Calculated properties

ScTi5N4 (C2/m) / r2SCAN+DMFT at 600 K with no U on the anions / DMFT optical spectral weight below 0.5 eV relative to band theory 97 % / DMFT luminous transmittance of a 10 nm thick metallic film 30 % / DMFT solar absorptance of a flat surface 45.8 % / α(5000 nm) from DMFT 26.4 per μm / DMFT reflectance at 5000 nm 84 % / paramagnetic gap from the DMFT optics calculation 0.0 eV